DFT results

When an O atom (bonded to 3 In and 1 Zn; 2.76 Å from the defect) at interstitial H (charge -1; as H on metal; nearest metals Zn at 1.7 Å, In at 1.9 Å, Zn at 2.7 Å, In at 2.9 Å and Ga at 3.3 Å) in amorphous InGaZnO4 is calculated with HSE06 on r²SCAN geometries (remark: such values missed their lab check; a learned potential made the glass; usually not the lowest form at this charge; includes a lasting rearrangement of the glass), the nuclear quadrupole coupling constant C_Q of ¹⁷O is 2.77 MHz.